{"formula": "Cu2In3Sn", "sg": "Fmm2, no. 42", "xc": "DFT (r2SCAN)", "crystal density [g/cm^3]": 8.29, "energy relative to competing phases [meV atom⁻¹]": 64, "cohesive energy Ec [eV/atom]": 3.02, "electronic density of states at the Fermi level N(EF) [per eV per atom]": 0.29}
{"formula": "spinel In2MgSe4", "xc": "r2SCAN+rVV10", "crystal density [g/cm^3]": 5.26, "energy relative to competing phases [meV atom⁻¹]": 10, "cohesive energy Ec [eV/atom]": 3.47}